Computed values

Crystal, Case, Method, Remark, Result
(2×2)-O_hcp/Ru(0001) at θ_O = 0.25, "C atom (bonded to H and 2 C, and to O of the surface) of intact adsorbed CpH, coverage 0.99 per nm²", PBEsol ΔSCF on r2SCAN+rVV10 geometries, "its lab check passed, but had no case like this; a bond of the surface opens", "C 1s BE (vs. EF, one-point calibration to experiment) 285.70 eV"
cubic GaP, "Os incorporated on the Ga sublattice, net spin 2 μB at charge -1 and 3 μB at charge -2", DFT (r2SCAN), "the spin is unsure; such barriers missed their lab check, and real ones can be far lower", "height of the crossing point above the initial-state minimum in the configuration coordinate diagram, electron capture at q = -1 0.00 eV; Marcus barrier for conduction-band electron capture by the -1 charge state 0.00 eV"